- low-density amorphous structure of InGaZnO$_4$ at 4.75 grams per cubic centimetre, O atom (bonded to 1 In and 2 Zn at 1.88 to 1.99 Å), defect-free, quenched sample 4: HSE06 on r²SCAN geometries (remark: such values missed their lab check; a learned potential made the glass) oxygen-17 quadrupolar coupling C_Q 5.77 MHz